Computed values

| Crystal | System | Theory | Remark | Thermochemical threshold at 0 K [eV] |
|---|---|---|---|---|
| CHF₂⁺ + CHF₂ + 2e⁻ channel in electron ionization of gaseous CHF₂CHF₂ | parent molecule: 1,1,2,2-tetrafluoroethane | r2SCAN-D4//ωB97X-D3(BJ) | - | 12.46 |
| gas-phase dissociative electron attachment e⁻ + Hacac → acac⁻ + H | parent molecule: acetylacetone (enol), acac: the neutral radical of the acetylacetonato ligand | B2GP-PLYP-D3(BJ)//ωB97X-D3(BJ) | not checked against measurements | 1.24 |
| dissociative attachment process e + SbClBr₂ → Br + SbClBr⁻ in the gas phase | - | ωB97M-V//ωB97X-D3(BJ) | not checked against measurements; a ground state's spin is unsure | 0.78 |
| gas-phase dissociative ionization e⁻ + HfCp(OH)3 → HfCp(OH)2⁺ + OH + 2 e⁻ | - | B2GP-PLYP-D3(BJ)//ωB97X-D3(BJ) | not checked against measurements | 11.22 |
| electron-attachment-induced cleavage of vapor-phase SiHF₂Cl into neutral SiHF₂ and the atomic chlorine anion | - | B2GP-PLYP-D3(BJ)//ωB97X-D3(BJ) | not checked against measurements | 1.42 |
| electron-attachment-induced cleavage of vapor-phase BHBr into neutral BH and the atomic bromine anion | - | r2SCAN-D4//ωB97X-D3(BJ) | not checked against measurements | 0.89 |
| the gas-phase dissociative ionization e⁻ + CH2NMe2 → NMe2⁺ + CH2 + 2 e⁻ | parent molecule: dimethylaminomethyl radical | ωB97M-V//ωB97X-D3(BJ) | not checked against measurements; a ground state's spin is unsure; the ion is taken intact, though it has a lower isomer | 12.95 |
| gas-phase dissociative ionization e⁻ + AlMeI → AlI⁺ + CH3 + 2 e⁻ | - | ωB97M-V//ωB97X-D3(BJ) | not checked against measurements | 10.17 |